DFT results

orthorhombic ZnSnN2 (Pna21), carriers: electrons | HSE06 with spin-orbit coupling where it matters, at 300 K | HSE06 electron DOS mass: 0.12 m_0
Mg<sub>3</sub>Sn<sub>2</sub>O<sub>7</sub> (Cmc2<sub>1</sub>) | HSE06 with spin-orbit coupling where it matters, at 300 K | HSE06 electron DOS mass: 0.32 m_0
Be<sub>2</sub>Sn<sub>2</sub>SbP<sub>3</sub> (C2) | HSE06 with spin-orbit coupling where it matters, at 300 K | HSE06 electron DOS mass: 0.74 m_0
ordered Mg<sub>0.5</sub>Hg<sub>0.5</sub>Se (I-42d) | HSE06 with spin-orbit coupling where it matters, at 300 K | HSE06 electron DOS mass: 0.15 m_0
SrGa<sub>2</sub>Si<sub>2</sub>O<sub>8</sub> (Pnma), carriers: electrons | HSE06 with spin-orbit coupling where it matters, at 300 K | HSE06 electron DOS mass: 0.46 m_0
Mg3Se2S (Cmc21) | HSE06 with spin-orbit coupling where it matters, at 300 K | HSE06 electron DOS mass: 0.23 m_0
Zn8TeSe7 (P-4m2), carriers: electrons | HSE06 with spin-orbit coupling where it matters, at 300 K | HSE06 electron DOS mass: 0.14 m_0
PbGa<sub>2</sub>O<sub>4</sub> (Ama2) | HSE06 with spin-orbit coupling where it matters, at 300 K | HSE06 electron DOS mass: 1.13 m_0
ordered In<sub>0.25</sub>Al<sub>0.75</sub>P (P-43m) | HSE06 with spin-orbit coupling where it matters, at 300 K | HSE06 electron DOS mass: 0.83 m_0